DFT results

BaPtBi (P63/mmc)
functional: r²SCAN+rVV10
ΔE_f: -0.85 eV per atom

RbNa2Bi (Pmmn)
functional: r²SCAN+rVV10
mass per unit volume: 3.80 g/cm3
cohesive energy: 1.90 eV per atom

LuNi2B2C (I4/mmm)
functional: time-dependent LDA
TDDFT principal electron energy-loss peak position: 21.2 eV

YRu2Si2 (I4/mmm)
functional: DFT (r2SCAN)
mean absorption cross section per unit volume of a small sphere in water at wavelengths from 700 to 1350 nm: 8.4 μm² per μm³
mean absorption cross section per unit volume of a small sphere in water at wavelengths from 400 to 700 nm: 18.0 μm² per μm³

ZrVO3(PO4) (R-3)
functional: DFT (r2SCAN)
mass per unit volume: 3.07 g/cm3
decomposition energy ΔE_d (compound minus competing phases): -4 meV per atom
cohesive energy: 6.24 eV per atom

MgCrMoO4 (Imm2)
functional: hybrid DFT (HSE06)
calculated direct band gap: 2.68 eV
mass per unit volume: 5.16 g/cm3

Rb2NiS2 (Immm)
functional: r²SCAN+rVV10
net spin moment: 0.00 μB/atom

Ca2PdB2N2 (Immm)
functional: DFT (r2SCAN)
ΔE_f: -0.89 eV per atom

AgHg3Te3I (Cm)
functional: DFT (r2SCAN)
calculated bandgap energy: 0.12 eV

Ag2O3 (Fdd2)
functional: DFT (r2SCAN)
ΔE_f: -0.04 eV per atom
observed: formation enthalpy = 33.9 kJ/mol (298 K)

Ti2NbSb (Ama2)
functional: DFT (r2SCAN)
ΔE_f: -0.41 eV per atom

ScB2C2 (Pbam)
functional: DFT (r2SCAN)
net spin moment: 0.00 μB/atom